Simulation summary

Crystal  Symmetry  System  Theory  Remark  Result
perovskite SrHfS3(100) surface  No. 62  3.5 Å film  HSE06  -  average nearest-neighbor distance 2.530 angstrom; slab thickness between the outermost nuclei 2.307 angstrom; min. internuclear distance 2.393 angstrom
niobium nickel silicide Nb2NiSi2  No. 71  neutral Ni-on-Nb antisite defect, 35-atom cell  r2SCAN+rVV10  -  DOS near EF (about ±0.4 eV) 0.387 states/eV per atom
Hf5C4N(110) surface  No. 12  12.3 Å film  PBEsol  -  specific surface energy 3.82 J m⁻²
BeHfSi  P63/mmc  (11-20) surface, 7.4 Å film  HSE06  -  E_vac − EF 4.69 eV
scandium indium sulfide Sc2InS  No. 166  (11-20) surface plane, 7.1 Å film  MVS  -  E_vac − EF 3.14 eV
scandium palladium germanide Sc2Pd2Ge3  No. 11  neutral missing Sc atom (12-fold site), 28-atom cell  HSE06  -  DOS near EF (about ±0.4 eV) 0.357 states/eV per atom
niobium ruthenium telluride Nb2RuTe4  No. 12  (110) surface plane, 7.1 Å film  r2SCAN+SOC  -  DOS near EF (about ±0.2 eV) 0.521 states/eV per atom
chromium manganese silicide CrMn2Si  No. 225  Ti substitutional on Mn, 1 in 16  HSE06  -  substitution energy -0.25 eV
Pt3S2Te2Se2  -  freestanding sheet  r²SCAN  -  conduction band minimum below the vacuum level 4.42 eV
TiIr2Ga  I4/mmm  (100) surface, 6.1 Å film  r2SCAN+SOC  -  specific surface energy 2.62 J m⁻²
Ru-Ir-Co compound Ru3Ir2Co  No. 164  Pt substitutional on Ir, 25% Pt  PBEsol  -  a 2.664 angstrom; c-axis length 12.93 angstrom; average distance from the dopant site to its 12 nearest neighbors 2.710 angstrom; volumetric strain based on volume per atom 0.550 %
barium strontium tantalum oxide Ba3SrTa2O9  No. 164  H substitutional on O (6-fold site), 1 in 27  HSE06  -  computed maximum bandgap in the neighbourhood of the Fermi energy 4.821 eV; computed electronic gap between occupied and empty levels 0.000 eV
magnesium lutetium titanium oxide MgLu2TiO6  No. 14  (010) surface plane, 11.1 Å film  r²SCAN  -  specific surface energy 1.49 J m⁻²
strontium aluminum gallium oxide Sr6AlGaO2  No. 225  -  HSE06  -  computed bandgap energy 0.00 eV
Mo-Pt-Ni compound MoPtNi2  No. 62  Au substitutional on Pt, 1 in 8  vdW-DF2  -  DOS near EF (about ±0.4 eV) 0.813 states/eV per atom
palladium tin phosphide Pd7SnP2  No. 69  -  PBEsol  doubtful: it relaxed to a cell whose proportions differ from the given one's by over 8%  DOS near EF (about ±0.2 eV) 0.458 states/eV per atom
yttrium cobalt fluoride YCoF5  No. 15  neutral Co-on-Y antisite defect, 28-atom cell, from the pure elements  r2SCAN+rVV10  -  defect formation energy 9.27 eV
Zr2GeSiO8  No. 5  -  MACE-MPA-0 (machine-learned potential)  -  volume 24.8 Å³/atom
Y-Sc-Ir-Zn compound YScIrZn  No. 216  -  optB88-vdW  -  DOS near EF (about ±0.2 eV) 0.562 states/eV per atom; average Fermi velocity 5.309 10⁵ m/s
platinum silver sulfide Pt2AgS4  No. 141  Cl substitutional on S, 1 in 16  rev-vdW-DF2  doubtful: it includes the strain energy of another functional's geometry  substitution energy 0.34 eV
Y6Co2Zn  Immm  Fe substituting for Co (9-fold site), 1 in 8  HSE12s  -  DOS near EF (about ±0.4 eV) 0.814 states/eV per atom; degree of spin polarisation around EF -1.84 %; total spin magnetic moment of the cell 11.85 μ_B; highest spin moment of any atom 3.401 μ_B
Sc-Cu-Ga compound ScCu3Ga2  No. 194  (10-10) surface plane, 3.6 Å film  r²SCAN  -  average nearest-neighbor distance 2.482 angstrom; slab thickness between the outermost nuclei 2.381 angstrom; min. internuclear distance 2.386 angstrom
potassium strontium tin bromide K2SrSnBr6  No. 146  Te substitutional on Br (site 2 of 2), 16.7% Te  WC  doubtful  total spin magnetic moment of the cell 0.500 μ_B; highest spin moment of any atom 0.158 μ_B
magnesium vanadium sulfide MgV4S8  No. 216  -  PET-OMat-S+D3(BJ) (machine-learned potential)  -  volume 17.3 Å³/atom